Calculated properties

Task: estimate the rMGGAC result for Mg1 P2 Sr2 (No. 36).
Answer: electron effective mass 0.41 mₑ

Task: estimate the DFT-PBEsol result for Br4 H2 Li1 Rb1 (No. 23).
Answer: electron effective mass 0.37 mₑ

Task: estimate the r2SCAN+rVV10 result for Br4 Mo1 O1 (No. 1).
Answer: electron effective mass 0.81 mₑ

Q: What does HSE12s give for Be2 Cu1 Ga1 S4 (No. 121)?
A: The electron effective mass is 0.41 mₑ.

Task: estimate the N12-SX result for a sheet of SnAt2 (P63mc) (3 layers).
Answer: electron effective mass 0.18 mₑ

Task: estimate the DFT-r2SCAN result for Ca1 Co1 F4 (No. 88) (remark: doubtful).
Answer: electron effective mass 9.20 mₑ

Task: estimate the DFT-PBEsol result for Al1 Ga1 S2 Se1 (No. 8).
Answer: electron effective mass 0.22 mₑ

Task: estimate the HSE06+D3 result for Ag1 Ga1 P2 S6 (No. 5).
Answer: electron effective mass 0.39 mₑ

Task: estimate the DFT-r2SCAN result for niobium pentoxide (No. 55) (remark: doubtful).
Answer: electron effective mass 0.77 mₑ
Measurements on Nb2O5 (phase not stated) find an electron mass of 3 m_e (density-of-states).

Task: estimate the rVV10 result for a sheet of TeSe2 (R-3m) (2 layers) (remark: doubtful: the gap is so narrow that the bands may be inverted).
Answer: electron effective mass 0.09 mₑ

Q: What does DFT-r2SCAN give for F6 Ga1 Li1 Tl2 (No. 164)?
A: The electron effective mass is 0.56 mₑ.

Task: estimate the DFT-r2SCAN result for ordered K1.25Na0.75O (No. 44).
Answer: electron effective mass 0.40 mₑ

Task: estimate the vdW-DF2 result for Al3 As3 Ga3 P2 Sb1 (No. 8).
Answer: electron effective mass 0.04 mₑ

Task: estimate the DFT-PBEsol result for Cd2 Mg2 Se3 Te1 (No. 160).
Answer: electron effective mass 0.11 mₑ

Task: estimate the DFT-PBEsol result for Ba2 S4 Se1 Si1 (No. 8) (remark: doubtful).
Answer: electron effective mass 1.01 mₑ

Q: What does r2SCAN+SOC give for Pb2HgS3 (C2/m)?
A: The electron effective mass is 0.22 mₑ.

Task: estimate the HSE12 result for Al2 As4 B1 In1 (No. 160).
Answer: electron effective mass 0.08 mₑ

Q: What does HISS give for Cs3 O2 S2 V1 (No. 44)?
A: The electron effective mass is 1.62 mₑ.

Q: What does DFT-r2SCAN give for Hf1 Mg1 N2 (No. 156) (remark: doubtful)?
A: The electron effective mass is 0.78 mₑ.

Q: What does DFT-r2SCAN give for Ba2 Br2 C1 N2 (No. 12)?
A: The electron effective mass is 0.44 mₑ.

Q: What does DFT-PBEsol give for Ag2 Ca1 S2 (No. 164)?
A: The electron effective mass is 0.15 mₑ.

Q: What does DFT-PBEsol give for Bi1 Cs1 Mg1 (No. 129)?
A: The electron effective mass is 0.08 mₑ.

Task: estimate the DFT-r2SCAN result for Cd6 S5 Te1 (No. 5).
Answer: electron effective mass 0.14 mₑ

Q: What does DFT-r2SCAN give for Ca2 Mg1 S3 (No. 164)?
A: The electron effective mass is 0.45 mₑ.